Computed values

Compound	Functional	Remark	Result
Al (110) [Fm-3m]/V2C (010) [Pbcn], fit 4	r2SCAN+rVV10	-	work of separation 4.01 J/m²; shortest distance across 1.98 Å; contact potential 0.563 eV
ZrN (100) [Fm-3m]/NiSi (001) [Pnma]	r2SCAN+rVV10	-	work of separation 2.26 J/m²; shortest distance across 1.87 Å; contact potential -2.43 eV
interface between Rh (111) and KCl (110)	r2SCAN+rVV10	this method failed a lab check: a work of adhesion's change between two substrates	work of separation 0.580 J/m²; work of adhesion (at most twice the metal's surface energy) 0.580 J/m²; contact angle 142 degrees
Al2O3 (100) [C2/m]/CdS (100) [F-43m]	r2SCAN+rVV10	-	work of separation 0.526 J/m²; shortest distance across 2.36 Å; interface dipole -0.165 eV
LaPb3 (111) [Pm-3m]/PtTe (0001) [R-3m]	r2SCAN+rVV10	-	work of separation 0.913 J/m²; shortest distance across 3.21 Å; contact potential -1.09 eV
Ca2PI (10-14) [R-3m]/Ge (100) [Fd-3m]	r2SCAN+rVV10	-	work of separation 0.967 J/m²; shortest distance across 2.43 Å; interface dipole -1.34 eV
I41/amd Sn(110) on Cmcm ZrTe5(010)	r2SCAN+rVV10	-	work of separation 0.270 J/m²; shortest distance across 2.93 Å; contact potential -0.0826 eV
HoAuSn (110) [F-43m]/SnO2 (100) [P42/mnm]	r2SCAN+rVV10	-	work of separation 2.12 J/m²; shortest distance across 2.09 Å; interface dipole -1.71 eV
P-4m2 InGaSb2(100) [zincblende (110)] on Pmn21 Cu2MgSiS4(010)	r2SCAN+rVV10	-	work of separation 0.553 J/m²; shortest distance across 2.59 Å; interface dipole -0.104 eV
SrMg2As2 (0001) [P-3m1]/GaAs (110) [F-43m]	r2SCAN+rVV10	-	work of separation 0.714 J/m²; shortest distance across 2.52 Å; interface dipole -1.23 eV
Na (110) [Im-3m]/NiSb2 (010) [Pnnm]	r2SCAN+rVV10	-	work of separation 1.34 J/m²; shortest distance across 2.70 Å; contact potential -1.79 eV
Na2HgO2 (110) [I4/mmm]/GeS (100) [Pnma]	r2SCAN+rVV10	-	work of separation 0.441 J/m²; shortest distance across 1.99 Å; interface dipole -1.35 eV
Fm-3m PbSe(100) on P-62m CaAgAs(10-10), fit 2	r2SCAN+rVV10	-	work of separation 1.03 J/m²; shortest distance across 2.70 Å; interface dipole -0.161 eV
YB6 (110) [Pm-3m]/FeRh (110) [Pm-3m]	r2SCAN+rVV10	-	work of separation 3.40 J/m²; shortest distance across 2.20 Å; contact potential -1.21 eV
Xe (110) [Fm-3m]/Sr3SiO5 (110) [P4/ncc]	r2SCAN+rVV10	-	work of separation 0.182 J/m²; shortest distance across 3.39 Å; interface dipole -0.0218 eV
Al (111) [Fm-3m]/Nb5Ge3 (101) [I4/mcm], fit 3	r2SCAN+rVV10	-	work of separation 2.95 J/m²; shortest distance across 2.63 Å; contact potential 0.361 eV
TiN (100) [Fm-3m]/Cu3TaTe4 (100) [P-43m]	r2SCAN+rVV10	this method failed a lab check: work of separation	work of separation 0.958 J/m²
TiRu (100) [Pm-3m]/W (100) [Im-3m], fit 4	r2SCAN+rVV10	-	work of separation 7.47 J/m²; shortest distance across 2.77 Å; contact potential -0.321 eV
VN (100) [Fm-3m]/CsS (011) [Immm], fit 2	r2SCAN+rVV10	this method failed a lab check: work of separation	work of separation 0.361 J/m²
K3AuO (110) [Pm-3m]/B (01-12) [R-3m]	r2SCAN+rVV10	-	work of separation 0.795 J/m²; shortest distance across 2.12 Å; interface dipole -3.48 eV
CdSe (0001)B [P63mc]/GaSb (111)A [F-43m]	r2SCAN+rVV10	-	work of separation 1.23 J/m²; shortest distance across 2.52 Å; interface dipole -0.124 eV
Y2O3 (110) [Ia-3]/SrTiO3 (110) [Pm-3m]	r2SCAN+rVV10	-	work of separation 1.33 J/m²; shortest distance across 2.17 Å; interface dipole -0.604 eV
MgPd (100) [Pm-3m]/Al (100) [Fm-3m]	r2SCAN+rVV10	-	work of separation 3.48 J/m²; shortest distance across 2.37 Å; contact potential 0.209 eV
ErAuSn (110) [F-43m]/Ga2AsP (100) [P-4m2] [zincblende (110)]	r2SCAN+rVV10	-	work of separation 1.45 J/m²; shortest distance across 2.47 Å; interface dipole -0.862 eV
I4/mmm Sr2TiO4(001) on P4/nmm Bi2OS2(001)	r2SCAN+rVV10	-	work of separation 0.901 J/m²; shortest distance across 2.93 Å; interface dipole -1.89 eV
NbGe2 (0001) [P6222]/Al2O3 (0001) [R-3c]	r2SCAN+rVV10	this method failed a lab check: work of separation	work of separation 1.39 J/m²
BaSnO3 (100) [Pm-3m]/CdSe (110) [F-43m]	r2SCAN+rVV10	-	work of separation 1.00 J/m²; shortest distance across 2.28 Å; interface dipole -1.10 eV
Mg2Si (110) [Fm-3m]/MgO (100) [Fm-3m]	r2SCAN+rVV10	-	work of separation 0.491 J/m²; shortest distance across 2.10 Å; interface dipole 1.26 eV
NaRhO2 (10-11) [R-3m]/CaSO4 (001) [Cmcm], fit 2	r2SCAN+rVV10	-	work of separation 0.368 J/m²; shortest distance across 2.19 Å; interface dipole -0.620 eV
NdCd (110) [Pm-3m]/Cu (111) [Fm-3m], fit 2	r2SCAN+rVV10	-	work of separation 2.60 J/m²; shortest distance across 2.59 Å; contact potential -1.38 eV
MgAl2O4 (110) [Fd-3m]/ZnGa2O4 (110) [Fd-3m]	r2SCAN+rVV10	-	work of separation 4.19 J/m²; shortest distance across 1.92 Å; interface dipole -0.888 eV
I4/mmm In(101) on Pm-3m ScAl3(111)	r2SCAN+rVV10	-	work of separation 1.58 J/m²; shortest distance across 2.84 Å; contact potential -0.378 eV